Crystal  Symmetry  System  Method  Result
Cd3Be5S4Se4  P3m1  -  MACE-MPA-0 (machine-learned potential)  isotropic shear modulus μ (Hill approximation) 17.75 GPa; Young's modulus (Voigt–Reuss–Hill average) 48.78 GPa; elastic tensor component C11 90.68 GPa; elastic tensor component C12 41.94 GPa; elastic tensor component C13 45.76 GPa; elastic tensor component C33 150.1 GPa
Mo2V2FeCoGa2  P-4m2  with the lattice vectors of Mo2Mn2FeCoGa2  DFT (PBEsol)  DOS within ~0.2 eV of E_F 0.912 states/eV per atom; spin polarization P close to the Fermi level -47.88 %; maximum site-projected spin moment 1.142 Bohr magnetons